Calculated properties

When a surface Si atom (bonded to O and 2 C, and to O of the adsorbate; 1.8 Å below the adsorbate-free surface's top heavy atom) beside reacted MeCHO (turned into C3H7O (with CH3 from the slab, on Si)) on a-SiO2 terminated by OSi(CH3)3 (2.1 nm⁻²) and OH (2.1 nm⁻²) (surface concentration Γ = 0.69 nm⁻²) is calculated with PBEsol ΔSCF on r2SCAN+rVV10 geometries (remark: its lab check passed, but had no case like this; one small patch, and a learned potential made the glass; the surface is metastable, as it has a lower form; other products may be lower), the Si 2p3/2 BE (vs. E_vac of the adsorbate-free surface, one-point calibration to experiment) is 106.05 eV and the XPS chemical shift of Si 2p3/2 from the substrate component is -2.07 eV. We ran PBEsol ΔSCF on r2SCAN+rVV10 geometries on a surface Si atom (bonded to H and 3 Si; 1.4 Å below the adsorbate-free surface's top heavy atom) beside intact adsorbed MoOCl4 on Si(100)-(2×1) with two H atoms per dimer, one at each end (surface concentration Γ = 0.85 nm⁻²) (remark: its lab check passed, but had no case like this; partly dissociated, with a bond stretched by over 18%; at best metastable, as a reacted form is lower; a bond of the surface opens) and found that its Si 2p3/2 BE (vs. E_vac of the adsorbate-free surface, one-point calibration to experiment) is 104.07 eV and its XPS chemical shift of Si 2p3/2 from the substrate component is 0.08 eV.